Calculated properties

β-sodium thioantimonate ([001]–[110] shear strain: +2.25%) was studied in PBEsol, where its lowest optical phonon at the zone centre (negative if imaginary) equals 61.40 cm⁻¹, its mean electronic relative permittivity equals 5.081 and its long-wavelength refractive index (mean over directions) equals 2.254.
Within PBEsol, cubic silver oxide (-0.5% isotropic strain within the (001) plane) is found to have a lowest optical phonon at the zone centre (negative if imaginary) of 43.26 cm⁻¹.
Ni5Si3 (Cmmm) was studied in MACE-MPA-0 (machine-learned potential), where its lowest optical phonon at the zone centre (negative if imaginary) equals -35.93 cm⁻¹.
Within SevenNet-0 (machine-learned potential), Pb2TiZrO6 (Pmm2) is found to have a lowest optical phonon at the zone centre (negative if imaginary) of 44.63 cm⁻¹.